Computed values

formula; space group; case; method; remark; net μ_spin per cell [μ_B]; largest atomic spin magnetic moment [μ_B]
cubic F6InLa; Fm-3m; substitutional S on the F site, 1/24 substitution; r²SCAN; -; 1; 0.703
monoclinic Al4As7Ga3; Cm; neutral Al monovacancy (site 1 of 4), simulation box of 28 atoms; PBEsol; doubtful; 0.261; 0.049